DFT results

| Formula | Case | Theory | Remark | Substrate workfunction (WF) before SAM deposition [eV] |
|---|---|---|---|---|
| adsorbate-free Pt(111) surface | ordered monolayer of the carboxylic acid C9H18O2 (R-COOH → RCOO* + ½ H2, R = octyl), 1-molecule cell, 5 molecules/nm² | optB88-vdW on rev-vdW-DF2 geometries | not checked against measurements; noisy by about 0.05 eV | 5.99 |
| bare Ta(110) | ordered monolayer of the carboxylic acid C3H6O2 (R-COOH → RCOO* + ½ H2, R = ethyl), 3.72 molecules per nm², 2 per cell | optB88-vdW on rev-vdW-DF2 geometries | not checked against measurements; noisy by about 0.05 eV | 4.99 |
| adsorbate-free Ir(111) surface | ordered monolayer of the thiol C6HF5S (R-SH → RS* + ½ H2, R = pentafluorophenyl), 2-molecule cell, 3.93 molecules/nm² | rev-vdW-DF2 | not checked against measurements | 5.80 |
| adsorbate-free Cu(110) surface | ordered monolayer of the thiol C4H10S (R-SH → RS* + ½ H2, R = butyl), 1-molecule cell, 3.72 molecules/nm² | optB88-vdW on rev-vdW-DF2 geometries | not checked against measurements; noisy by about 0.05 eV | 4.75 |
| bare ZrN(100) | ordered monolayer of the phosphonic acid C12H27O3P (R-PO(OH)2 → RPO3H* + ½ H2, R = dodecyl), 3.18 molecules per nm², 1 per cell | optB88-vdW on rev-vdW-DF2 geometries | not checked against measurements; noisy by about 0.05 eV | 2.71 |